When CuInVO5 (P21/c) is calculated with r2SCAN+U, the average volume per atom is 12.4 Å³/atom.
We ran r2SCAN on ZnPdO3 (R-3) and found that its mean atoms-in-molecules (AIM) basin volume for Zn is 9.1 Å^3, its mean atoms-in-molecules (AIM) basin volume for Pd is 10.9 Å^3 and its mean atoms-in-molecules (AIM) basin volume for O is 11.0 Å^3.
We ran r2SCAN on monoclinic Ga8Al3 intermetallic (C2/m) and found that its Fermi-level DOS projected onto Ga 4s orbitals (per eV per Ga atom) is 0.12, its Fermi-level DOS projected onto Ga 4p orbitals (per eV per Ga atom) is 0.24 and its Fermi-level DOS projected onto Al 3p orbitals (per eV per Al atom) is 0.23.
When tetragonal Fe2Rh intermetallic (P4/mmm) is calculated with r2SCAN, the electronic density of states at the Fermi level N(E_F) is 0.31 per eV per atom.
When rhombohedral cesium sodium zinc arsenide Cs2Na2ZnAs2 (R-3m) is calculated with r2SCAN+rVV10, the Cs 5p orbital occupancy per atom is 5.9, the occupied Cs 5p band centre relative to the VBM is -9.32 eV, the Zn 3d orbital occupancy per atom is 9.9, the occupied Zn 3d band centre relative to the VBM is -6.67 eV, the As 4s orbital occupancy per atom is 1.8 and the occupied As 4s band centre relative to the VBM is -9.43 eV.
We ran r2SCAN+rVV10 on monoclinic platinum tin oxide PtSnO4 (C2/m) and found that its mean atoms-in-molecules (AIM) basin volume for Pt is 12.9 Å^3, its mean atoms-in-molecules (AIM) basin volume for Sn is 10.6 Å^3 and its mean atoms-in-molecules (AIM) basin volume for O is 12.1 Å^3.
When monoclinic barium calcium iron nitride BaCaFeN2 (C2/m) is calculated with r2SCAN, the total magnetic moment per atom is 0.00 μB per atom.
When hexagonal AuCd3 intermetallic (P63cm) is calculated with r2SCAN, the ⟨q_Bader⟩(Au) is -0.88 e and the ⟨q_Bader⟩(Cd) is 0.29 e.